First-principles data

r²SCAN predicts that ordered BaCuP0.5Sb0.25As0.25 [Imm2] (remark: doubtful: it includes the strain energy of another functional's geometry) has an enthalpy of mixing ΔH_mix from the P-6m2 end members Ba2Cu2PAs and Ba2Cu2PSb of 2.088 meV/atom.